Computed values

Within HSE06 ΔSCF on r²SCAN+rVV10 geometries, a Cl atom (in Cl3GaHHfO2; bonded to Hf; one of 3 alike) of the adsorbed product of the step Ga-O-H* + HfCl4 → Ga-O-HfCl3* + HCl (earlier: GaMe3 binds at O-H and loses Me as CH4, then H2O replaces the grafted group's Me with OH, releasing CH4 (twice)) on (101) surface of α-cristobalite SiO$_2$ with a single-silanol density of 4.9 nm⁻² (coverage 0.61 per nm²) (remark: its lab check passed, but had no case like this; the product may have lower forms) is found to have a Cl 2p3/2 binding energy (referenced to the vacuum level of the adsorbate-free surface, calibrated to one measured line) of 204.35 eV.
Within RPBE//rev-vdW-DF2, the reaction Al(CH3)2Cl2* → Al(CH3)2Cl* + Cl* on Al/Ir-terminated IrAl(110) (remark: this method puts whole depositions too far uphill) is found to have a reaction energy E$_{rxn}$, non-interacting separate adsorbates of -0.67 eV.
cubic NbC was studied in RPBE (remark: not checked against measurements), where its total Fermi surface area, summed over both spins equals 42.1 Å⁻², its Fermi velocity averaged over the Fermi surface equals 8.04 ×10⁵ m/s and its electronic density of states at the Fermi energy, N(E$_F$) equals 0.374 states/(eV atom).
the gas-phase dissociative ionization e⁻ + TiMeF2 → TiF2⁺ + CH3 + 2 e⁻ was studied in ωB97M-V//ωB97X-D3(BJ) (remark: not checked against measurements), where its thermochemical threshold at 0 K equals 10.62 eV.
Within r²SCAN, an In atom (bonded to 5 O; 2.76 Å from the defect) at an O vacancy holding one H (charge -1; as H on metal; the missing O was bonded to 2 In and 1 Ga; nearest metals Ga at 2.1 Å, Ga at 2.3 Å, In at 2.6 Å, In at 2.8 Å and In at 3.5 Å) in a-InGaZnO$_4$ (remark: such values missed their lab check, which had only other elements; a learned potential made the glass; it may ionize in a larger cell; metals trap two of the electrons, and in HSE06 such forms are almost never as stable as charge +1) is found to have an indium-115 quadrupolar coupling C_Q of 303 MHz and a η (EFG) of 0.54.
Within LAK on r²SCAN geometries, an In atom (neighbours O at 2.08, 2.11, 2.20, 2.20 and 2.32 Å; nearest metal Zn at 3.14 Å; 2.27 Å from the defect) at an O vacancy (charge +1; the missing O was bonded to 2 In and 2 Zn; nearest metals Zn at 2.2 Å, In at 2.2 Å, In at 2.3 Å, Zn at 2.5 Å and Zn at 3.5 Å) in amorphous InGaZnO_x (In/Ga/Zn molar ratio 2/1/1) (remark: not checked against measurements; a learned potential made the glass; it may ionize in a larger cell; the isotropic part lacks core polarization; this form is never the stable one in HSE06) is found to have a Fermi contact term for ¹¹⁵In of 851 MHz, a smallest-magnitude principal value of the ¹¹⁵In hyperfine tensor of 820 MHz, a ¹¹⁵In hyperfine coupling tensor principal component (intermediate in magnitude) of 822 MHz and a largest-magnitude principal value of the ¹¹⁵In hyperfine tensor of 912 MHz.
Within optB88-vdW//rev-vdW-DF2, the reaction NH$_3$* + I* → NH$_2$* + HI* on the Al/Sc-terminated Al$_3$Sc(111) surface (remark: the same calculation in rev-vdW-DF2 missed its lab check) is found to have an E$_{TS}$ − E$_{IS}$, with the reactants adsorbed separately as the initial state of 1.61 eV.
Within HSE, a C atom (bonded to 1 N at 1.56 Å and 3 Si at 1.93 to 1.95 Å; bonded to the added N; 1.3 Å into the 4H-SiC from the interface at the Si face (0001) of 4H-SiC) at a C dangling bond (backed by three C, a C on a Si site of the top layer) with N in place of the C (charge 0; 0.9 Å into the 4H-SiC from the interface at the Si face (0001) of 4H-SiC) in a stack of SiO$_2$ on the polar planes of SiC (4H polytype, model 4) (remark: one small model of the interface) is found to have an IAO atomic charge of carbon in the electronic ground state of -0.68 e.
The etch step *AlF2 + HF(g) → *AlF2-F + H (on 1 O) (HF splitting its H-F bond) on fluorinated α-Al2O3(0001), with 5.1 terminal F and 5.1 bridging F per nm² (1.37 nm² cell) was studied in rev-vdW-DF2//r²SCAN+rVV10 (remark: not checked against measurements; other bonds change too; the product isn't quite the equation's), where its product energy minus the sum of the isolated reactant energies equals -0.37 eV.
the isolated neutral Ba–Lu diatomic system (lowest electronic state found, spin-unrestricted) was studied in scalar-relativistic r²SCAN, where its expectation value of the S² operator with the atoms 0.9 Å apart equals 0.76, its expectation value of the S² operator with the atoms 1 Å apart equals 0.76, its expectation value of the S² operator with the atoms 1.1 Å apart equals 0.76, its expectation value of the S² operator with the atoms 1.2 Å apart equals 0.75, its expectation value of the S² operator with the atoms 1.3 Å apart equals 8.77 and its expectation value of the S² operator with the atoms 1.4 Å apart equals 8.76.
The reaction HfCp2Cl2 → Hf(C5H5)2Cl* + Cl* (HfCp2Cl2 = dichlorobis(cyclopentadienyl)hafnium) on amorphous TiO2 with 4.1 OH per nm² (1.46 nm² cell, gas at 10 Pa) was studied in transition-state theory on rev-vdW-DF2//r²SCAN+rVV10 (remark: this method missed its lab check on sticking probabilities; one patch of a glass that a learned potential made), where its base-10 logarithm of the unimolecular rate constant from the adsorbed state in s⁻¹ at 250 °C equals 11.4.
Within r²SCAN ΔSCF on r²SCAN+rVV10 geometries, a C atom (in C10H24N3W; bonded to 3 H and N; one of 2 alike) of reacted W(NtBu)2(NMe2)2 (split into C10H24N3W (on Ru) and C2H6N (on Ru)) on pristine Ru(0001) (coverage 0.63 per nm²) (remark: not checked against measurements; other products may be lower) is found to have a core-level C 1s binding-energy shift (relative to C bonded to 3 H and N in gaseous W(NtBu)2(NMe2)2, after adding the adsorbate-free surface's work function) of -0.32 eV, an initial-state part of the C 1s shift (relative to C bonded to 3 H and N in gaseous W(NtBu)2(NMe2)2, after adding the adsorbate-free surface's work function) of 1.57 eV and a final-state (screening) part of the C 1s shift (relative to C bonded to 3 H and N in gaseous W(NtBu)2(NMe2)2, after adding the adsorbate-free surface's work function) of -1.89 eV.
AlEt3 adsorbed on fluorinated monoclinic ZrO2(-111), with 18.0 F per nm² (coverage 0.75 per nm², intact) was studied in HSE06-D3//r²SCAN+rVV10 (remark: not checked against measurements; partly dissociated, with a bond stretched by over 18%; counts from the monomer, though the vapour can be largely dimers; the surface is metastable, as it has a lower form; a bond of the surface opens), where its adsorption energy, negative when adsorption is favourable equals -1.40 eV.
the isolated neutral Be–Sn diatomic system (lowest electronic state found, classical scattering by the repulsive part of the potential, by centre-of-mass energy) was studied in scalar-relativistic PBE0 (remark: not checked against measurements), where its momentum-transfer cross section at 100 eV equals 2.49 Å², its momentum-transfer cross section at 300 eV equals 1.35 Å², its momentum-transfer cross section at 1000 eV equals 0.591 Å² and its momentum-transfer cross section at 3000 eV equals 0.244 Å².
the gas-phase dissociative ionization e⁻ + NHCl2 → NHCl + Cl⁺ + 2 e⁻ was studied in CCSD(T)//ωB97X-D3(BJ) (remark: not checked against measurements), where its thermochemical threshold at 0 K equals 14.87 eV.
the third transition state in the aqueous cleavage of the B-O bond of B(OH)2-OSi(OH)3 (a cluster model of borosilicate glass) by water (helped by ethylenediamine) (3 further explicit waters, etchant at 1 mol/L, associative path; at this point: B-O breaks) was studied in ωB97M-V/SMD//B3LYP-D4, where its WBI of the B–O bond to the leaving group equals 0.23, its IAO partial charge of the central B equals 0.93 e and its IAO charge on the leaving O equals -1.01 e.